{"formula": "Ta2MoC3", "sg": "I4/mmm", "case": "uniaxial strain ε = -3% along [100]", "xc": "PET-OMat-S (machine-learned potential)", "energy relative to the unstrained cell [meV/atom]": 15.11, "uniaxial stress, positive in tension [GPa]": -14.77}
{"formula": "ordered Ta0.5Nb0.5N", "sg": "P-6", "case": "uniaxial strain ε = +3% along [0001]", "xc": "PET-OMAD-S (machine-learned potential)", "energy relative to the unstrained cell [meV/atom]": 15.65, "uniaxial stress, positive in tension [GPa]": 14.73}
{"formula": "ordered HgSe0.5S0.5", "sg": "P-4m2", "case": "-3.6% biaxial (100) strain at constant perpendicular cell length", "xc": "rSCAN", "energy relative to the unstrained cell [meV/atom]": 29.47, "mean in-plane stress, positive in tension [GPa]": -4.974}
{"formula": "KNaMgF4", "sg": "I4mm", "case": "-1.2% isotropic strain within the (001) plane", "xc": "SevenNet-l3i5 (machine-learned potential)", "energy relative to the unstrained cell [meV/atom]": 1.371, "mean in-plane stress, positive in tension [GPa]": -1.308}
{"formula": "2H-WSe2", "sg": "P6_3/mmc", "case": "+3% strain along the [11-20] axis, no transverse cell relaxation", "xc": "PBE+D3(BJ)", "energy relative to the unstrained cell [meV/atom]": 10.14, "uniaxial stress, positive in tension [GPa]": 5.313}
{"formula": "epsilon-InSe", "case": "+1% isotropic strain within the (0001) plane", "xc": "PBE+D3(BJ)", "energy relative to the unstrained cell [meV/atom]": 1.066, "mean in-plane stress, positive in tension [GPa]": 0.740}
{"formula": "Th3Al2", "sg": "P4/mbm", "case": "+3% biaxial strain in the (001) plane", "xc": "PET-MAD-S 1.6 (machine-learned potential)", "energy relative to the unstrained cell [meV/atom]": 5.411, "mean in-plane stress, positive in tension [GPa]": 1.475}
{"formula": "Mo2TaNbO8", "sg": "Cmm2", "case": "-3% biaxial strain in the (001) plane", "xc": "DFT-LDA", "remark": "doubtful", "energy relative to the unstrained cell [meV/atom]": 23.50}
{"formula": "NaBiTi2O6", "sg": "P4mm", "case": "+1% isotropic strain within the (001) plane", "xc": "DFT-LDA", "energy relative to the unstrained cell [meV/atom]": 1.475, "mean in-plane stress, positive in tension [GPa]": 2.182}
{"formula": "ZrAl2Sn", "sg": "Pmm2", "case": "-2% uniaxial strain along [100]", "xc": "PET-OMat-S (machine-learned potential)", "energy relative to the unstrained cell [meV/atom]": 3.643, "uniaxial stress, positive in tension [GPa]": -2.798}
{"formula": "rutile SnO2", "case": "uniaxial strain ε = +0.75% along [001]", "xc": "CHGNet 0.3.0+D3(BJ) (machine-learned potential)", "energy relative to the unstrained cell [meV/atom]": 0.454, "uniaxial stress, positive in tension [GPa]": 1.579}
{"formula": "LaBrCl2", "sg": "Pm", "case": "+3% strain along the [100] axis, no transverse cell relaxation", "xc": "SevenNet-0 (machine-learned potential)", "energy relative to the unstrained cell [meV/atom]": 2.922, "uniaxial stress, positive in tension [GPa]": 1.039}
{"formula": "delta′-Ti2N", "case": "+3% isotropic strain within the (001) plane", "xc": "GFN1-xTB (tight binding)", "energy relative to the unstrained cell [meV/atom]": 11.87, "mean in-plane stress, positive in tension [GPa]": 4.803}
{"formula": "GaAl2PAs2", "sg": "I-4m2", "case": "+3% isotropic strain within the (001) plane", "xc": "PBE+D3", "energy relative to the unstrained cell [meV/atom]": 13.75, "mean in-plane stress, positive in tension [GPa]": 3.156}
{"formula": "ordered Mg0.4Zn0.6O", "sg": "Imm2", "case": "+3.6% isotropic strain within the (010) plane", "xc": "rigid-ion Morse (force field)", "energy relative to the unstrained cell [meV/atom]": 20.66, "mean in-plane stress, positive in tension [GPa]": 7.805}
{"formula": "alpha-Ge3N4", "case": "+1% isotropic strain within the (0001) plane", "xc": "PET-OMat-S (machine-learned potential)", "energy relative to the unstrained cell [meV/atom]": 2.677, "mean in-plane stress, positive in tension [GPa]": 3.283}
{"formula": "ordered Ga0.25Al0.75N", "sg": "P3m1", "case": "uniaxial strain ε = -0.8% along [0001]", "xc": "LAK", "energy relative to the unstrained cell [meV/atom]": 0.976, "uniaxial stress, positive in tension [GPa]": -3.044}
{"formula": "Nb5C2N3", "sg": "R-3m", "case": "-1% isotropic strain within the (10-10) plane", "xc": "PET-MAD-S 1.6 (machine-learned potential)", "energy relative to the unstrained cell [meV/atom]": 2.074, "mean in-plane stress, positive in tension [GPa]": -3.125}
{"formula": "PdNiZn2", "sg": "Pmmm", "case": "+1.2% shear deformation between [100] and [001]", "xc": "PET-OMat-S (machine-learned potential)", "energy relative to the unstrained cell [meV/atom]": 0.381, "shear stress [GPa]": 0.758}
{"formula": "TiSiO4", "sg": "F-43m", "case": "+3.6% shear deformation between [110] and [001]", "xc": "PET-MAD-S 1.6 (machine-learned potential)", "energy relative to the unstrained cell [meV/atom]": 2.750, "shear stress [GPa]": 1.228}
{"formula": "CdGeAs2", "sg": "Aem2", "case": "-0.8% isotropic strain within the (100) plane", "xc": "GGA-PBEsol", "energy relative to the unstrained cell [meV/atom]": 1.176, "mean in-plane stress, positive in tension [GPa]": -0.885}
{"formula": "ordered Sn0.5Ge0.5O", "sg": "P4/nmm", "case": "+4.5% isotropic strain within the (001) plane", "xc": "DFT-LDA", "energy relative to the unstrained cell [meV/atom]": 37.90, "mean in-plane stress, positive in tension [GPa]": 8.543}
{"formula": "Si2GeSn", "sg": "P-4m2", "case": "-1.6% uniaxial strain along [110]", "xc": "GFN1-xTB (tight binding)", "energy relative to the unstrained cell [meV/atom]": 1.228, "uniaxial stress, positive in tension [GPa]": -0.941}
{"formula": "CaF2", "sg": "Pmc2_1", "case": "+2.25% shear deformation between [100] and [010]", "xc": "revPBE", "energy relative to the unstrained cell [meV/atom]": 0.036, "shear stress [GPa]": 0.039}
{"formula": "ordered In0.75Al0.25P0.5Sb0.5", "sg": "R3m", "case": "uniaxial strain ε = -0.5% along [11-20]", "xc": "GGA-PBEsol", "energy relative to the unstrained cell [meV/atom]": 0.085, "uniaxial stress, positive in tension [GPa]": -0.253}
{"formula": "LiC", "sg": "Immm", "case": "+2.4% biaxial (001) strain at constant perpendicular cell length", "xc": "PBE+D3", "energy relative to the unstrained cell [meV/atom]": 5.092, "mean in-plane stress, positive in tension [GPa]": 2.959}
{"formula": "Co2Cu3", "sg": "R-3m", "case": "+1% biaxial strain in the (0001) plane, other dimensions held", "xc": "PET-OMat-S (machine-learned potential)", "energy relative to the unstrained cell [meV/atom]": 2.705, "mean in-plane stress, positive in tension [GPa]": 3.764}
{"formula": "FeCd13", "sg": "C2/m", "case": "+3% strain along the [010] axis, no transverse cell relaxation", "xc": "GGA-PBEsol", "remark": "doubtful", "energy relative to the unstrained cell [meV/atom]": 3.542}
{"formula": "ordered SrHf0.5Ti0.5O3", "sg": "P4/mmm", "case": "uniaxial strain ε = +1% along [100]", "xc": "r²SCAN", "energy relative to the unstrained cell [meV/atom]": 1.031, "uniaxial stress, positive in tension [GPa]": 2.726}
{"formula": "LaLuAl2O6", "sg": "I-42m", "case": "+1% biaxial strain in the (001) plane", "xc": "GGA-PBE", "energy relative to the unstrained cell [meV/atom]": 1.938, "mean in-plane stress, positive in tension [GPa]": 2.851}
{"formula": "ordered Mg0.5Zn0.5O", "sg": "Cm", "case": "+1.5% shear deformation between [100] and [010]", "xc": "GGA-PBE", "energy relative to the unstrained cell [meV/atom]": 0.373, "shear stress [GPa]": 0.648}
{"formula": "RuNiCl6", "case": "sheet, -1% biaxial strain in its plane", "xc": "MACE-MPA-0 (machine-learned potential)", "energy relative to the unstrained cell [meV/atom]": 1.203, "mean in-plane stress, positive in tension [N/m]": -0.492}